According to r²SCAN+rVV10, Tl4Te3Se [I4/mcm] has a shear modulus of 14 GPa and a Young's modulus of 36 GPa. At the r²SCAN+U level, V<sub>2</sub>AlBa<sub>2</sub>F<sub>11</sub> [P3<sub>2</sub>] shows a shear modulus of 23 GPa and a Young's modulus of 61 GPa. At the r²SCAN level, BaGeTeO<sub>6</sub> [P-6c2] shows a shear modulus of 48 GPa and a Young's modulus of 124 GPa. According to r²SCAN+rVV10, Ta<sub>2</sub>Te<sub>3</sub> [C2/m] has a shear modulus of 26 GPa and a Young's modulus of 65 GPa. According to r²SCAN+rVV10, SnPt<sub>2</sub>Li<sub>2</sub> [P-3m1] has a shear modulus of 26 GPa and a Young's modulus of 70 GPa. At the r²SCAN level, spinel Cr<sub>2</sub>CuSe<sub>4</sub> shows a shear modulus of 31 GPa and a Young's modulus of 82 GPa. According to r²SCAN+U, 2H delafossite cuprous chromite has a shear modulus of 57 GPa and a Young's modulus of 155 GPa. At the r²SCAN level, NaH2AsO4·H2O [P212121] shows a shear modulus of 18 GPa and a Young's modulus of 46 GPa.